First-principles data

When GaAu2Ti (Fm-3m) is calculated with r2SCAN meta-GGA (remark: doubtful: the average over energy may be far from the value at the Fermi level itself, and can even change the other way), the density of states within about 0.2 eV of the Fermi level is 0.468 states/eV per atom.

We ran mBEEF on Ru3Pt2Ni (P4/mmm) (+1.5% biaxial strain in the (100) plane, other dimensions held) and found that its density of states within about 0.2 eV of the Fermi level is 1.159 states/eV per atom, its energy relative to the unstrained cell is 12.20 meV/atom and its mean in-plane stress, positive in tension is 9.544 GPa.

When MoPtAl2 (P4/mmm) (on the lattice of MoCuAl2) is calculated with MS2, the density of states within about 0.2 eV of the Fermi level is 0.665 states/eV per atom and the mean Fermi velocity is 3.034 10⁵ m/s.

We ran DFT (PBEsol) on AlCu4Sc (F-43m) and found that its density of states within about 0.2 eV of the Fermi level is 0.176 states/eV per atom, its shear modulus (Hill average) is 65.45 GPa, its Young's modulus (Hill average) is 169.3 GPa, its elastic constant C11 is 201.4 GPa, its elastic constant C12 is 104.1 GPa and its elastic constant C44 is 79.84 GPa.

We ran r2SCAN meta-GGA on Sc4BSe3 (Cmmm) and found that its density of states within about 0.2 eV of the Fermi level is 0.283 states/eV per atom.

When LaYCu2 (Fm-3m) is calculated with WC, the density of states within about 0.2 eV of the Fermi level is 0.823 states/eV per atom.

We ran DFT (PBEsol) on AlPd2La (R-3m) and found that its density of states within about 0.2 eV of the Fermi level is 0.544 states/eV per atom and its mean Fermi velocity is 5.263 10⁵ m/s.

We ran HISS on Ba2Pd2SiGe5 (Amm2) (+1.2% shear strain between [010] and [100]) and found that its density of states within about 0.2 eV of the Fermi level is 0.293 states/eV per atom, its energy relative to the unstrained cell is 0.167 meV/atom and its shear stress is 0.226 GPa.

When Rh2V (Cmcm) is calculated with r2SCAN+rVV10, the density of states within about 0.2 eV of the Fermi level is 1.042 states/eV per atom.

When AgRuHfY (P4mm) is calculated with vdW-DF2, the density of states within about 0.2 eV of the Fermi level is 0.804 states/eV per atom and the mean Fermi velocity is 3.574 10⁵ m/s.

When Sn2GeSi5 (P3m1) ((0001)-plane biaxial strain: +1.6%) is calculated with OFR2, the density of states within about 0.2 eV of the Fermi level is 0.061 states/eV per atom, the energy relative to the unstrained cell is 5.362 meV/atom and the mean in-plane stress, positive in tension is 2.528 GPa.

We ran r2SCAN+SOC on Ir2ZrCa (P4/mmm) (under biaxial strain of -4.5% in the (001) plane, other dimensions fixed) and found that its density of states within about 0.2 eV of the Fermi level is 0.310 states/eV per atom, its energy relative to the unstrained cell is 83.50 meV/atom and its mean in-plane stress, positive in tension is -17.13 GPa.

We ran HISS on CaLa2Ga3 (P4/mmm) and found that its density of states within about 0.2 eV of the Fermi level is 0.556 states/eV per atom.

We ran r2SCAN+rVV10 on VNi (Pm-3m) and found that its density of states within about 0.2 eV of the Fermi level is 1.145 states/eV per atom, its mean Fermi velocity is 2.956 10⁵ m/s, its spin polarisation near the Fermi level is 7.31 % and its largest spin moment on one atom is 1.567 μB.

When CoCuTi2 (Imm2) is calculated with DFT (PBEsol), the density of states within about 0.2 eV of the Fermi level is 0.916 states/eV per atom, the mean Fermi velocity is 2.068 10⁵ m/s, the shear modulus (Hill average) is 31.98 GPa, the Young's modulus (Hill average) is 89.91 GPa, the Poisson's ratio (Hill average) is 0.406 and the longitudinal speed of sound in a polycrystal is 5.441 km/s.

We ran optB88-vdW on 1T-NbTe2 (at p = 1 GPa) and found that its density of states within about 0.2 eV of the Fermi level is 0.707 states/eV per atom and its mean Fermi velocity is 4.049 10⁵ m/s.